r2SCAN run on Hf-Ta compound HfTa₂ in I4/mmm finished: density = 15.37 g/cm³, cohesive energy = 7.33 eV/atom, states at Fermi level = 1.217 per eV per atom